According to optB88-vdW, Al4 Cu1 Ni3 (space group P4/mmm) (at the lattice parameters of PtNi3Al4) has a density of states within about 0.2 eV of the Fermi level of 0.327 states/eV per atom.

According to DFT-LDA, InB2N2P (space group Imm2) has a density of states within about 0.2 eV of the Fermi level of 0.084 states/eV per atom.

At the DFT (PBEsol) level, cubic SrNbO3 shows a density of states within about 0.2 eV of the Fermi level of 0.234 states/eV per atom.

At the GFN1-xTB (tight binding) level, CSi3 (space group P3m1) (+1% uniaxial strain along [0001]) shows a density of states within about 0.2 eV of the Fermi level of 0.059 states/eV per atom, an energy relative to the unstrained cell of 1.367 meV/atom and a uniaxial stress, positive in tension of 2.395 GPa.

According to SCAN, Ag1 Al1 Hf2 O6 (space group P4/mmm) (remark: doubtful) has a density of states within about 0.2 eV of the Fermi level of 0.106 states/eV per atom.

According to PBE+D3(BJ), Ag1 As1 O2 (space group P4mm) (at the lattice parameters of AgSbO2) (remark: doubtful) has a density of states within about 0.2 eV of the Fermi level of 0.152 states/eV per atom.

At the rSCAN level, Au3 Cu1 Sn4 (space group P-3m1) shows a density of states within about 0.2 eV of the Fermi level of 0.329 states/eV per atom.

According to DFT-LDA, rock-salt niobium carbide (space group Fm-3m) (biaxial ε∥ = +2.25%, (001) plane) has a density of states within about 0.2 eV of the Fermi level of 0.383 states/eV per atom, a mean Fermi velocity of 7.786 10⁵ m/s, an energy relative to the unstrained cell of 26.19 meV/atom and a mean in-plane stress, positive in tension of 16.14 GPa.

At the PW91 level, Ni1 Pd1 Si2 (space group Pmn2_1) (biaxial ε∥ = +0.5%, (100) plane) shows a density of states within about 0.2 eV of the Fermi level of 0.274 states/eV per atom.

At the DFT (PBE) level, Al2 Be1 C1 Si1 (space group P3m1) (at 3 gigapascals) shows a density of states within about 0.2 eV of the Fermi level of 0.118 states/eV per atom.

According to DFT-LDA, Ag2 Mn1 Ni1 (space group P4/mmm) has a density of states within about 0.2 eV of the Fermi level of 0.587 states/eV per atom, a mean Fermi velocity of 3.763 10⁵ m/s, a spin polarisation near the Fermi level of -38.11 % and a largest spin moment on one atom of 3.563 μB.

At the WC level, Fe1 Ni6 Pt1 (space group P4/mmm) (biaxial ε∥ = -1.5%, (001) plane) shows a density of states within about 0.2 eV of the Fermi level of 1.224 states/eV per atom, a spin polarisation near the Fermi level of -60.52 % and a largest spin moment on one atom of 2.775 μB.